Formula, Symmetry, System, Method, Remark, Result
ordered In0.2Al0.8N, "I-4, No. 82", "(100) slab, 14.2 Å film", HSE06, -, ionization potential 6.55 eV
BrF3RbSb, "P-1, No. 2", "(010) slab, 6.8 Å film", SevenNet-l3i5 (machine-learned potential), -, surface energy 0.11 J/m²
BaLaTe2, "R3m, No. 160", "neutral Ba self-interstitial, 28-atom cell, from the pure elements", rMS-RPBEl, doubtful: it includes the strain energy of another functional's geometry, formation energy 2.16 eV
C5Nb2TaV2, "C2/m, No. 12", "neutral vanadium vacancy, 30-atom cell, from the pure elements", PBEsol, -, formation energy 4.65 eV
Al2Pt5Y, "I4/mmm, No. 139", "(100) slab, 10.2 Å film", BEEF-vdW, -, computed band gap 0.00 eV
MgPb3S4, C2/m, "Ag substituting for Mg, 1 in 6", HSE06, -, computed widest gap near the Fermi level 0.512 eV; computed gap between filled and empty levels 0.000 eV
CoGa4LaRh2, "R-3m, No. 166", "(11-20) slab, 10.4 Å film", HISS, doubtful: it includes the strain energy of another functional's geometry, surface energy 1.53 J/m²
CuSr2, "I4/mmm, No. 139", "(101) slab, 11.0 Å film", mBEEF, -, density of states within about 0.2 eV of the Fermi level 0.827 states/eV per atom
Al3Au2Hf3Ir, "P-62m, No. 189", "(10-10) slab, 5.8 Å film", HISS, -, work function 3.56 eV
Li4NbFe3O12, P2, "Ru substituting for Fe (site 2 of 3), 1 in 6", LDA, not the ground state; doubtful, net spin moment of the cell 12 μB; largest spin moment on one atom 2.105 μB
beta-molybdenum digermanide, "I4/mmm, No. 139", "Sn replacing Ge, 1 in 18", r2SCAN, -, substitution energy 0.80 eV
BeCdHg3S5, "P1, No. 1", -, SevenNet-0 (machine-learned potential), -, bulk modulus 53 GPa
AlInN4Y2, "Pm, No. 6", "Pb replacing Al, 1 in 4", PBEsol, -, substitution energy 3.38 eV
A15 IrTi3, "Pm-3n, No. 223", "Re replacing Ti, 1 in 24", vdW-DF3-opt2, doubtful: it includes the strain energy of another functional's geometry, substitution energy -0.39 eV
Ti4CrN5, I4/mmm, "(110) surface, 8.4 Å film", LDA, not the ground state, net magnetic moment 0.27 μB per atom
Pb5SnS6, C2/m, "(010) surface, 12.5 Å film", PBEsol, -, surface energy 0.37 J/m²